crystal, space group, functional, structural energy difference relative to the C2/c form [meV/atom]
tetragonal SiO2, I41/amd, GGA-PBE, 238.4